Simulation summary

Compound	Symmetry	System	lab value	Functional	Calculated band gap [eV]
Ga3PAs2	P3m1	P3m1 site ordering, fraction of unlike pairs = 33%	-	GGA-PBEsol	0.67
SrHF	F-43m	-	-	HSE06@PBE	5.86
Nb4AlTe8	F-43m	+3% biaxial strain in the (111) plane	-	GGA-PBEsol	0.00
wurtzite AlSb	-	-	AlSb (sphalerite, F-43m): band gap 1.58 eV (300 K, indirect)	GW (G0W0@PBEsol)	1.64
In2PAs	P-4m2	[110]–[001] shear strain: +3.6%	-	HSE06	0.82
LaBi2TiO6	R3	-	-	GGA-PBE	0.00
YIn2GaSb4	Pmm2	-	-	r²SCAN	0.00
half-Heusler IrMnSb	-	-	-	WC	0.00